Calculated properties

BiCaO3 [R3] by HSE06+SOC -> intrinsic Seebeck coefficient at 900 K -387 uV/K
InAsSe3 [C2/m] by r2SCAN+SOC (remark: The undoped crystal's own electrons and holes change the coefficient by 10 μV/K or more up to 10¹⁹ per cm³ at 600 K and up to 10²⁰ at 900 K, and the second set's often at heavier doping and lower temperature too. Those values, of which some even have their sign reversed, hang on the gap, and on giving electrons and holes the same relaxation time. r2SCAN usually makes a gap too narrow. HSE06 gives these bands a gap of 0.87 eV) -> intrinsic Seebeck coefficient along the direction of highest electrical conductivity at 300 K -171 uV/K, intrinsic Seebeck coefficient along the direction of highest electrical conductivity at 600 K -97 uV/K, intrinsic Seebeck coefficient along the direction of highest electrical conductivity at 900 K -90 uV/K, intrinsic thermopower along the second most conductive direction at 300 K -801 uV/K, intrinsic thermopower along the second most conductive direction at 600 K -454 uV/K, intrinsic thermopower along the second most conductive direction at 900 K -324 uV/K
copper thiogallate [Pmn2_1] by HSE06+SOC -> thermoelectric power of the undoped crystal parallel to the a axis at 600 K -79 uV/K, thermoelectric power of the undoped crystal parallel to the a axis at 900 K -35 uV/K, thermopower S (undoped, b direction, 600 K) -654 uV/K, thermopower S (undoped, b direction, 900 K) -472 uV/K, Seebeck coefficient Sc of the undoped material at 600 K -426 uV/K, Seebeck coefficient Sc of the undoped material at 900 K -281 uV/K
IrAsS4 [C2/m] by HSE06+SOC -> intrinsic Seebeck coefficient along the direction of highest electrical conductivity at 600 K -390 uV/K, intrinsic Seebeck coefficient along the direction of highest electrical conductivity at 900 K -240 uV/K, intrinsic thermopower along the second most conductive direction at 600 K -466 uV/K, intrinsic thermopower along the second most conductive direction at 900 K -342 uV/K, intrinsic thermopower along the third most conductive direction at 600 K 105 uV/K, intrinsic thermopower along the third most conductive direction at 900 K 45 uV/K
ordered Ba1.5Sr0.5Ge [Ibam] by r2SCAN+SOC (remark: The undoped crystal's own electrons and holes change the coefficient by 10 μV/K or more up to 10¹⁹ per cm³ at 300 K, up to 10¹⁹ at 600 K and up to 10²⁰ at 900 K, and the second set's often at heavier doping and lower temperature too. Those values, of which some even have their sign reversed, hang on the gap, and on giving electrons and holes the same relaxation time. r2SCAN usually makes a gap too narrow. HSE06 gives these bands a gap of 0.24 eV) -> Seebeck coefficient Sc of the undoped material at 300 K -122 uV/K, Seebeck coefficient Sc of the undoped material at 600 K -65 uV/K, Seebeck coefficient Sc of the undoped material at 900 K -33 uV/K
AlNb4C3 [P6_3/mmc] by r2SCAN+SOC (remark: The undoped crystal's own electrons and holes change the coefficient by 10 μV/K or more up to 10²¹ per cm³ at 300 K, up to 10²¹ at 600 K and up to 10²¹ at 900 K, and the second set's often at heavier doping and lower temperature too. Those values, of which some even have their sign reversed, hang on the overlap, and on giving electrons and holes the same relaxation time. r2SCAN can close a real gap. HSE06 gives these bands no gap) -> intrinsic Seebeck coefficient at 300 K -13 uV/K, intrinsic Seebeck coefficient at 600 K -26 uV/K, intrinsic Seebeck coefficient at 900 K -37 uV/K
AlSiP [R3m] by r2SCAN+SOC -> intrinsic Seebeck coefficient at 900 K -282 uV/K
PdAg2S [Cmcm] by r2SCAN+SOC (remark: The undoped crystal's own electrons and holes change the coefficient by 10 μV/K or more up to 10²¹ per cm³ at 300 K, up to 10²¹ at 600 K and up to 10²¹ at 900 K, and the second set's often at heavier doping and lower temperature too. Those values, of which some even have their sign reversed, hang on the overlap, and on giving electrons and holes the same relaxation time. r2SCAN can close a real gap. HSE06 gives these bands no gap) -> thermoelectric power of the undoped crystal parallel to the a axis at 300 K -4 uV/K, thermoelectric power of the undoped crystal parallel to the a axis at 600 K -14 uV/K, thermoelectric power of the undoped crystal parallel to the a axis at 900 K -34 uV/K, thermopower S (undoped, b direction, 300 K) -2 uV/K, thermopower S (undoped, b direction, 600 K) -6 uV/K, thermopower S (undoped, b direction, 900 K) -11 uV/K